Computed values

Within rev-vdW-DF2, the band of the Si-O stretch of OH bonded to Si (mixed with the bend of OH bonded to Si; motion of the slab's own bonds; the higher in wavenumber of 2 such; 2 modes per cell) at the reacting site before the step O-H* + (O)2MoCl3* → (O)3MoCl2* + HCl (earlier: MoCl5 binds at O-H and loses Cl as HCl, then the grafted group loses Cl as HCl to another O-H) on a-SiO2 (4.1 OH/nm²) (lateral cell size 1.5 nm²) (remark: not checked against measurements; one small patch, and a learned potential made the glass) is found to have an infrared intensity (per cell, field normal to the surface) of 21 km/mol.
Within rev-vdW-DF2, the band of the rock of CH3 bonded to two Si (mixed with the umbrella of CH3 bonded to two Si; one mode per cell) at the reacting site after the step SiMe3(NMe2) → SiMe3* + NMe2* on clean β-Si3N4(0001) surface (lateral cell size 1.5 nm²) (remark: not checked against measurements; the product may have lower forms) is found to have an infrared intensity (per cell, field normal to the surface) of 0.1 km/mol.
Within PBEsol, the band of the Si-N stretch of N bonded to two C, Hf and Si (one mode per cell) at the reacting site after the step HfCp(NMe2)3 → Hf(C5H5)(NMe2)2* + NMe2* on bare Si(100), with buckled dimers (p(2×2)) (1.2 nm² cell) (remark: not checked against measurements; the product may have lower forms; rough, from few k-points) is found to have an infrared intensity (per cell, summed over both in-plane directions) of 31 km/mol.
The band of the antisymmetric Mo-O stretch of O bonded to Ga and Mo (mixed with the Ga-O stretch of O bonded to Ga and Mo; one mode per cell) at the reacting site after the step O-H* + O-MoO2Cl* → (O)2MoO2* + HCl (earlier: MoO2Cl2 binds at O-H and loses Cl as HCl) on amorphous InGaZnO4 with 6.9 OH per nm² (1.2 nm² cell) was studied in rev-vdW-DF2 (remark: not checked against measurements; one small patch, and a learned potential made the glass; the product may have lower forms), where its infrared intensity (per cell, field normal to the surface) equals 7.7 km/mol.
Within PBEsol, the band of the antisymmetric N-H stretch of hydrogen-bonded NH2 bonded to Ga (one mode per cell) at the reacting site after the step N-H* + SiMe3(NMe2) → N-SiMe3* + HNMe2 on GaN(10-10) fully covered with Ga–NH2 and N–H groups (one adsorbate per top-layer Ga or N) (lateral cell size 1.0 nm²) (remark: not checked against measurements; another conformer than in r2SCAN+rVV10; the product may have lower forms) is found to have an infrared intensity (per cell, field normal to the surface) of 10 km/mol.
The band of the C-H stretch of CH3 bonded to Al and Mo (the lower in wavenumber of 2 such; one mode per cell) at the reacting site after the step AlHMe2 → AlMe2* + H* on bare Mo(110) surface (lateral cell size 1.1 nm²) was studied in rev-vdW-DF2 (remark: not checked against measurements; the product may have lower forms), where its infrared intensity (per cell, field normal to the surface) equals 2.0 km/mol.
The band of the wag of CH2 bonded to C and Ga (mixed with the rock of CH3 bonded to C; 2 modes per cell) at the reacting site after the step O-H* + GaEt3 → O-GaEt2* + C2H6 on hydroxyl-terminated monoclinic HfO2(-111) with 2.3 terminal and 2.3 bridged OH per nm² (lateral cell size 1.3 nm²) was studied in PBEsol (remark: not checked against measurements; the product may have lower forms; rough, from few k-points), where its infrared intensity (per cell, summed over both in-plane directions) equals 1.5 km/mol.
Within r2SCAN+rVV10, the band of the skeletal bend at N bonded to two C and two Ru (mixed with the Hf-N stretch of N bonded to two C and Hf; motion of the slab's own bonds; the lower in wavenumber of 2 such; one mode per cell) at the reacting site after the step Hf(NMe2)4 → Hf(NMe2)3* + NMe2* on Ru(0001) with hcp-site O at one-quarter-monolayer coverage in a (2×2) arrangement (lateral cell size 1.0 nm²) (remark: not checked against measurements; the product may have lower forms) is found to have an infrared intensity (per cell, field normal to the surface) of 2.9 km/mol.
The band of the Al-O stretch of OH bonded to Al (mixed with the antisymmetric Al-O stretch of OH bonded to three Al; the 3rd highest in wavenumber of 3 such; one mode per cell) on a-Al2O3 (7.2 OH/nm²) (lateral cell size 1.1 nm²) was studied in r2SCAN+rVV10 (remark: not checked against measurements; one small patch, and a learned potential made the glass; less sure, as it couples to atoms that were held), where its infrared intensity (per cell, field normal to the surface) equals 58 km/mol.